First-principles data

When Nb3B2 (space group P4/mbm, tetragonal) is calculated with SOGGA, the volume is 12.3 Å³/atom. When Ag2ZnF4 (space group I-4, tetragonal) is calculated with r²SCAN+SOC, the volume is 20.4 Å³/atom.